| Formula | Case | Theory | Remark | Quadrupole coupling C_Q of ¹⁷O [MHz] |
|---|---|---|---|---|
| low-density amorphous structure of InGaZnO<sub>4</sub> at 5.53 grams per cubic centimetre | O atom (bonded to 2 In and 1 Zn at 1.86 to 2.10 Å), quenched sample no. 5, free of defects | HSE06 on r2SCAN geometries | such values missed their lab check; a learned potential made the glass | 4.85 |